Calculated properties

[DFT (LDA)] monoclinic Zn2HgAsI3 (Pm, monoclinic) (remark: doubtful: it includes the strain energy of another functional's geometry): formation energy = -0.5 eV per atom
[rVV10+SOC] L10 AuCu (P4/mmm, tetragonal), +1% uniaxial strain along [110]: density of states within about 0.2 eV of the Fermi level = 0.327 states/eV per atom, mean Fermi velocity = 9.013 10⁵ m/s, energy relative to the unstrained cell = 0.303 meV/atom, uniaxial stress, positive in tension = 0.572 GPa
[DFT (PBEsol)] orthorhombic Ca3ZnO4 (Cmmm, orthorhombic): shear modulus (Hill average) = 57.11 GPa, Young's modulus (Hill average) = 148.6 GPa, Poisson's ratio (Hill average) = 0.301, longitudinal speed of sound in a polycrystal = 6.961 km/s, transverse speed of sound in a polycrystal = 3.717 km/s
[hybrid DFT (HSE06)] hexagonal Zr4N2SbS (P-6m2, hexagonal): theoretical band gap = 0.0 eV